DFT results

1. a-SiO2 (4.1 OH/nm²), dicarbonyl(methylcyclopentadienyl)(nitrosyl)molybdenum adsorbed, 1.45 nm² slab cell, gas phase at 10 Pa: transition-state theory on r2SCAN+rVV10 (remark: not checked against measurements; one patch of a glass that a learned potential made; the slab has a lower form) log10 of the equilibrium fractional coverage by the intact molecule at 250 °C, ignoring reactions -4.8
2. AlHCl adsorbed on Al3Sc(111) exposing both Al and Sc atoms: rev-vdW-DF2 net atoms-in-molecules (AIM) charge of the adsorbate -0.38 e, ΔΦ_ads at an area of 1.16 nm² per adsorbate 0.45 eV, wavenumber of the stiffest harmonic adsorbate mode 1463 cm^-1
3. pristine (0001) facet of α-phase Al2O3, Cl atom (in Cl2Hf; bonded to Hf, and to Al of the surface; one of 2 alike) of the adsorbed product of the step HfCl3* → HfCl2* + Cl* (earlier: HfCl4 dissociates at its bond to Cl), 0.73 nm⁻² coverage: HSE06 ΔSCF on r2SCAN+rVV10 geometries (remark: not checked against measurements; the product may have lower forms) Cl 2p3/2 core-level shift (CLS) from the line of Cl bound to Hf in gas-phase HfCl4 -1.02 eV
4. gas-phase dissociative ionization e⁻ + BCl(OiPr) → B(OiPr)⁺ + Cl + 2 e⁻: CCSD(T)//ωB97X-D3(BJ) (remark: not checked against measurements) Eth (thermochemical, 0 K) 11.69 eV
5. aqueous cleavage of the Si-H bond of Si(OSiH3)2(SiH3)-H (a cluster model of silicon's native oxide) by water, associative reaction in pure water with 3 more waters included explicitly: ωB97M-V/SMD//B3LYP-D4 (remark: this method missed its lab check) Eel(reactant complex) − Eel(separated reactants) -23.0 kJ/mol, electronic energy of the first transition structure (Si–O formation accompanied by 2 H transfers) measured from the reactants at infinite separation 31.8 kJ/mol, ΔEel(separated reactants → intermediate adduct) 19.4 kJ/mol, electronic energy of the second transition state relative to the separated reactants (Si-H breaks and 2 H transfers) 44.6 kJ/mol, electronic energy of the post-reaction complex with respect to the separated reactants -103.4 kJ/mol
6. a single Mo adatom on Cu(100) with Ga in a quarter of its top layer: r2SCAN+rVV10 (remark: this method missed its lab check on metal adatoms; the adatom is metastable, as it's lower once it enters or rearranges the surface; the added element's arrangement is assumed) adsorption energy referenced to the isolated gas-phase atom (negative if bound) -2.631 eV
7. otherwise hydrogen-terminated Si(110) surface, band of the rock of SiH3 bonded to Ge (2 modes per cell) at the reacting site before the step SiH3* → SiH* + H2(g) (at two bonded surface atoms (Ge-SiH3 and Ge-H)), A_cell = 1.3 nm²: DFT (PBEsol) (remark: not checked against measurements; rough, from few k-points) IR band intensity per simulation cell (sum over both field directions parallel to the surface) 1.9 km/mol
8. one added water molecule (whole or as two hydroxyls) in amorphous InGaZnO4 of low density (4.75 g/cm³), at a site beside a void where it rests at charge 0 as two hydroxyls, with O bonded to Zn at 2.03 Å, Zn at 2.07 Å, In at 2.20 Å, and O bonded to Zn at 1.95 Å, In at 2.19 Å: r2SCAN meta-GGA (remark: a learned potential made the glass; not checked against measurements, and a related check on crystals missed; one site in one model; includes a lasting rearrangement of the glass) relative energy of the two-OH form (intact molecule taken as zero) -0.28 eV
9. V_O in amorphous In-Ga-O (In:Ga = 1:1 at. ratio), EF at CBM, ½O2 as reference state, 180-atom structure no. 2: r2SCAN meta-GGA (remark: a learned potential made the glass; not checked against measurements; corrected for the glass's own relaxation) formation plus migration energy for long-range diffusion, from the lowest-energy site, charge state +2 3.14 eV
10. hydroxylated monoclinic HfO2(001) (bridging OH density 7.6 nm⁻²), band of the bend of OH bonded to three Hf (mixed with the bend of OH bonded to two Hf; antisymmetric Hf-O stretch of O bonded to three Hf; the lower in wavenumber of 2 such; one mode per cell) at the reacting site after the step O-H* + HfCl4 → O-HfCl3* + HCl, A_cell = 1.1 nm²: rev-vdW-DF2 (remark: such values missed their lab check in r2SCAN+rVV10; the product may have lower forms; less sure, as it couples to atoms that were held) harmonic frequency 555 cm^-1
11. β-Si3N4(10-10) with mixed NH2 (4.5 per nm²) and NH (4.5 per nm²) termination, reaction N-H* + HfCl4 → N-HfCl3* + HCl (first ligand exchange), lateral cell area of 1.32 nm²: transition-state theory on HSE06-D3(BJ)//r2SCAN+rVV10 (remark: r2SCAN+rVV10 missed its lab check on barriers; the products lie above the transition state) log10 k_ads→TS (k in s⁻¹) at 100 °C 6.4, log10 k_ads→TS (k in s⁻¹) at 200 °C 7.6, log10 k_ads→TS (k in s⁻¹) at 300 °C 8.5, log10 k_ads→TS (k in s⁻¹) at 400 °C 9.0
12. overlayer of CH3O on Si-terminated NiSi2(111), lateral cell area: 1.15 nm²: rev-vdW-DF2 (remark: not checked against measurements; the surface itself rearranges; at best metastable in rev-vdW-DF2; may be far too high, as forms that rebuild the surface were set aside) coverage-dependent average formation energy per adsorbate, θ = 12.2 nm⁻², relative to CH4, H2O and H2 in the gas phase 0.78 eV
13. gas-phase dissociative electron attachment e⁻ + Ni(EtCp)H → Ni(EtCp) + H⁻: B2GP-PLYP-D3(BJ)//ωB97X-D3(BJ) (remark: not checked against measurements) Eth (thermochemical, 0 K) 1.74 eV
14. AlH3(ads) on Ru(0001): detailed balance with unit sticking on r2SCAN+rVV10//rev-vdW-DF2 (remark: the same calculation in rev-vdW-DF2 missed its lab check on binding energies) log10 of the rate constant for desorption in s⁻¹ at 200 °C -27.3, log10 of the rate constant for desorption in s⁻¹ at 300 °C -19.8, log10 of the rate constant for desorption in s⁻¹ at 400 °C -14.5
15. tetragonal (P4mm) KNbO3(001) sandwiched between short-circuited Ir(001) electrodes, 17 cation planes thick, ending in KO, fcc Ir strained to fit the film, abrupt single-domain model: r2SCAN+rVV10 (remark: this method missed its lab check; carriers spilled into the film in r2SCAN+rVV10, so barriers and fields reflect a pinned band edge, not the interface; includes any change in the interface's bonding) electron barrier with polarization pointing away from the electrode minus that with it pointing toward the electrode 0.56 eV, change in electron Schottky barrier height on polarization reversal, scaled to a thick film (P away from minus toward the electrode) 0.67 eV, effective screening length of the metal–ferroelectric interface 0.079 angstrom
16. bare (110) face of tungsten, bis(ethylbenzene)molybdenum adsorbed on a full inhibitor layer of aniline (bound by aniline → C6H6N* + ½ H2; 2.0 per nm²), 1.48 nm² slab cell, gas phase at 10 Pa: transition-state theory on optB88-vdW//r2SCAN+rVV10 (remark: not checked against measurements; a structure isn't fully relaxed; with estimated vibrations) log10 of the equilibrium fractional coverage by the intact molecule at 250 °C, ignoring reactions -2.9
17. dissociation of SnH3Cl⁻ into SnH2Cl and H⁻ in the gas phase: ωB97M-V//ωB97X-D3(BJ) (remark: not checked against measurements) 0 K dissociation energy 2.93 eV
18. gas-phase reaction SnMe3(NHMe) → SnHMe3 + HN=CH2: ωB97M-V//PBE0-D3(BJ) (remark: not checked against measurements) single-step enthalpy barrier at 298 K 254.9 kJ/mol, one-step Gibbs energy of the transition state relative to the reactants at 298 K and 1 bar 260 kJ/mol, one-step Gibbs energy of the transition state relative to the reactants at 500 K and 1 bar 262 kJ/mol, one-step Gibbs energy of the transition state relative to the reactants at 700 K and 1 bar 264 kJ/mol
19. bixbyite In2O3 (space group Ia-3), vacancy of In, in its lowest form at each charge: DD-r2SCAN (remark: the supercell may bias an open shell's anisotropy; not checked against measurements) minimum principal component of the elastic dipole tensor for q = 0 (positive = expansive) -3.1 eV, middle principal value of the elastic dipole tensor Pij at q = 0 (positive = expands the crystal) 4.8 eV, largest principal value of the elastic dipole tensor in charge state 0 (positive for lattice expansion) 7.2 eV
20. gaseous InMe2(NC4H8), name: dimethyl(pyrrolidino)indium: ωB97X-D3(BJ) Hirshfeld charge q(In) 0.59 e, q_Hirshfeld per Me ligand -0.17 e, Hirshfeld charge on the pyrrolidino ligand -0.25 e
21. N2 adsorbed on Al-terminated RuAl(100): detailed balance with unit sticking on optB88-vdW//rev-vdW-DF2 (remark: the same calculation in rev-vdW-DF2 missed its lab check on binding energies) log10 of the rate constant for desorption in s⁻¹ at 200 °C 9.8, log10 of the rate constant for desorption in s⁻¹ at 300 °C 11.1, log10 of the rate constant for desorption in s⁻¹ at 400 °C 11.9
22. Al2SiO5 (amorphous), one H2 molecule, lowest-energy interstitial site of one cell, centre 2.68 Å from the nearest pristine host atom, shortest contact with the host H···O 2.50 Å: r2SCAN on r2SCAN+rVV10 geometries (remark: not checked against measurements; a learned potential made the glass) solution energy (relative to the free gas, negative if bound) -0.02 eV
23. gas-phase reaction SeH(iBu) → SeH + iBu: PBE0-D3(BJ) BDE_298 260.5 kJ/mol, reaction entropy change at 298 K, 1 bar 157 J/(mol K)
24. freestanding (211)-oriented antipolar Pbca ZrO2 thin film with a thickness of 5 cation layers, reference cell for hkl: 10.1 × 5.3 × 5.1 Å, adsorbate loading per face: 8 H2O per 91 Å²: r2SCAN+rVV10 (remark: not checked against measurements) energy above the monoclinic bulk (space group P21/c), with H2O referenced to the free molecule at 0 K -57.7 meV per cation, relative energy of the parent bulk polymorph, referenced to bulk monoclinic P21/c 21.0 meV per cation
25. ion-pair production in the gas phase (e + MoF5(SH) → MoF4(SH)⁺ + F⁻ + e): PBE0-D3(BJ)//ωB97X-D3(BJ) (remark: not checked against measurements) Eth (thermochemical, 0 K) 9.37 eV
26. a-TiO2 (4.1 OH/nm²), reaction BuSH → SBu* + H* (by S-H scission; BuSH = butanethiol), 1.46 nm² slab cell, gas phase at 10 Pa: transition-state theory on r2SCAN+rVV10 (remark: this method missed its lab check on sticking probabilities; one patch of a glass that a learned potential made; with estimated vibrations) lg(A/s⁻¹) for the forward reaction of the adsorbed reactant, T = 250 °C 11.8, log10 of the forward rate constant from the adsorbed state (s⁻¹) at 250 °C 9.3
27. the reaction CH3CH2CH3* → CH3CH2CH2* + H* on Si-terminated TaSi2(10-12): RPBE//rev-vdW-DF2 (remark: the reactant is unbound in this method, so this means little) reaction barrier measured from the adsorbed reactant 1.54 eV
28. Ni single atom + V_S(top) in free-standing GaS monolayer, saddle-point geometry for through-sheet diffusion: r2SCAN+rVV10 height relative to the layer mid-plane (negative below) -1.01 angstrom, Bader charge on the Ni atom 0.07 e, Hirshfeld spin moment of Ni 0.00 Bohr magnetons, total magnetisation 0 Bohr magnetons, r_min(Ni–Ga) 2.21 angstrom, r_min(Ni–S) 2.35 angstrom
29. unsupported 5-cation-layer (110) slab cleaved from ferroelectric o-Hf0.5Zr0.5O2 (Pca21), Ps along c, interleaved Hf and Zr atomic layers, nothing adsorbed: HSE06 on r2SCAN+rVV10 geometries (remark: not checked against measurements; the k-mesh can miss a band edge) ionization energy of the surface with the higher vacuum level 6.48 eV, ionisation energy on the lower-vacuum-level side 6.20 eV, electron affinity referenced to the higher of the slab's two vacuum levels 1.72 eV, lower-vacuum-level-side electron affinity 1.43 eV, calculated bandgap energy (counting any surface states) 4.8 eV
30. 4H-SiC (space group P63mc, #186), interstitial O paired with interstitial O, 4H polytype, charge -1, spin 1/2, about C1 symmetry, nucleus: O with 3 Si at 1.75 to 1.91 Å, part of the defect, 2.1 Å from the atom with the most spin: DD-PBE0 on HSE06 geometries (remark: this charge is never the stable one) ¹⁷O hyperfine coupling (Axx + Ayy + Azz)/3 -44.9 MHz, anisotropic part b of the ¹⁷O hyperfine interaction (A∥ = a_iso + 2b) -49.8 MHz, quadrupolar coupling constant χ of oxygen-17 -5.34 MHz, net spin within the atom's Voronoi cell 0.272 electrons
31. wurtzite GaN (space group P63mc, #186), interstitial Ni: HSE06 hybrid DFT (remark: a lower state may be missing; less sure for a partly filled d or f shell; the host's gap may be too narrow; this method missed its lab check) transition level ε(2+/1+) measured from the VBM 1.28 eV, transition level ε(2+/1+) measured down from the CBM 1.94 eV, transition level ε(1+/0) measured from the VBM 2.40 eV, transition level ε(1+/0) measured down from the CBM 0.81 eV
32. gas-phase reaction HfMe4 + HF → HfMe3F + CH4: ωB97M-V//PBE0-D3(BJ) molar enthalpy of reaction, Δ_rH_m, at 298 K -237.4 kJ/mol, Gibbs free energy of reaction at 298 K and 1 bar -237 kJ/mol, Gibbs free energy of reaction at 500 K and 1 bar -237 kJ/mol, Gibbs free energy of reaction at 700 K and 1 bar -236 kJ/mol